Computed values

Task: estimate the r²SCAN result for Σ5 (310)[001] symmetric tilt grain boundary of Cu3Au-type Al3Sc with substitutional Ta on Sc sites (1.89 solute atoms per nm²).
Answer: minimum Ta-Al distance 2.78 Å, minimum Ta-Sc distance 3.39 Å and dilation normal to the GB plane relative to the clean GB -0.05 Å

Task: estimate the r²SCAN result for Ta substituting for Al at the Σ5 (310)[001] symmetric tilt grain boundary in θ-CuAl2 (1.1 solute atoms per nm²) (remark: may include another fault beside the boundary).
Answer: minimum Ta-Al distance 2.73 Å, minimum Ta-Cu distance 2.92 Å, q_Bader(Ta solute) -0.11 e and dilation normal to the GB plane relative to the clean GB -0.02 Å